Calculated properties

At the r2SCAN meta-GGA level, a (11-20) slab of trigonal Nb4W2Mo3 [P-3m1] (6.8-Å-thick slab) shows a work function φ of 4.68 eV.
According to r2SCAN meta-GGA, a (100) slab of monoclinic NbMo2Al8 [C2/m] (13.6-Å-thick slab) has a surface energy of 2.20 J/m2.